First-principles data

cubic Sc2O3 (space group Ia-3), N on O's site next to a vacancy of O, charge -1, C1 symmetry by RPBE at r2SCAN's lattice => average distance between the defect N atom and 4 neighboring Sc atoms 2.066 angstrom